Simulation summary

hybrid DFT (HSE06) predicts that the (11-20) surface of layered LiRhO2 (R-3m) (9.1 Å film) has a computed band gap of 1.10 eV.
r2SCAN+SOC gives hexagonal ScZn$_2$ (P6$_3$/mmc) a density of electronic states g(E) within roughly 0.4 eV on either side of the Fermi level of 0.746 states/eV per atom.
DFT (r2SCAN) gives a neutral Bi vacancy (V$_\text{Bi}$) in rhombohedral Bi$_2$Cs$_5$Cu (R$\bar{3}$m) (32-atom supercell) a net spin magnetization integrated over the cell of 0.989 μ_B and a largest on-site spin moment of 0.061 μ_B.
hybrid DFT (HSE06) predicts that the (10-10) surface of LiInSe2 (R-3m) (5.6 Å film) has an ionization potential (IP) of 5.26 eV.